First-principles data

compound, space group, theory, remark, result
PtO₂F, C222₁, SCAN+rVV10, doubtful: it includes the strain energy of another functional's geometry, formation energy per atom -0.42 eV/atom
Ag₂Fe₂TiSe₆, P3̄1m, GGA-PBEsol, -, volume 19.1 Å3/atom
MgSn2O3, P3m1, GW (G0W0 from HSE06), -, calculated band gap 2.49 eV
Al₂NiAg₃, C2/m, GGA-PBEsol, -, calculated band gap 0.00 eV